We ran r2SCAN+U on Cr₇(PO₄)₆ (P1̄, #2) and found that its bulk modulus B is 142 GPa.